Simulation summary

NaV(SO4)F2 in Pccn, No. 56
functional: r2SCAN+U
total magnetic moment per atom: 0.00 μB/atom

wurtzite-stannite copper cadmium germanium sulfide
functional: r²SCAN
total magnetic moment per atom: 0.00 μB/atom

CaMg8Tc(CN2)10 in P-3m1, No. 164
functional: r²SCAN
remark: the magnetic order is undecided
total magnetic moment per atom: 0.03 μB/atom

Fe3(HPO4)(H2PO4)(OH)6·6H2O in P1, No. 1
functional: r2SCAN+U+rVV10
total magnetic moment per atom: 0.00 μB/atom

marcasite-type nickel diselenide in Pnnm, No. 58
functional: r2SCAN+rVV10
total magnetic moment per atom: 0.00 μB/atom

LiMgTiSbO6 in R3
functional: r2SCAN+U
total magnetic moment per atom: 0.00 μB/atom

Ba3Fe2Sc2As2O5 in I4/mmm, No. 139
functional: r²SCAN
total magnetic moment per atom: 0.00 μB/atom

CrV3O8 (chromium vanadium oxide) in P1, No. 1
functional: r2SCAN+U
total magnetic moment per atom: 0.42 μB/atom

CaZr5C3 (calcium zirconium carbide) in P-3m1, No. 164
functional: r²SCAN
remark: the magnetic order is undecided
total magnetic moment per atom: 0.03 μB/atom

In2Sn2S5 (indium tin sulfide) in P21/m, No. 11
functional: r2SCAN+rVV10
total magnetic moment per atom: 0.00 μB/atom

Ta2Fe4AlSi (tantalum iron aluminum silicide) in P4/mmm, No. 123
functional: r²SCAN
total magnetic moment per atom: 0.00 μB/atom

LaCu5Si in C2/m
functional: r²SCAN
total magnetic moment per atom: 0.00 μB/atom

Au3SeF in P1, No. 1
functional: r2SCAN+rVV10
total magnetic moment per atom: 0.00 μB/atom

SrLa2O4 (strontium lanthanum oxide) in I4/mmm, No. 139
functional: r²SCAN
total magnetic moment per atom: 0.00 μB/atom

Zn2GaAsN4 in I-42m, No. 121
functional: r²SCAN
total magnetic moment per atom: 0.00 μB/atom

Sr2CoN (strontium cobalt nitride) in I4/mcm, No. 140
functional: GGA-PBEsol
total magnetic moment per atom: 0.00 μB/atom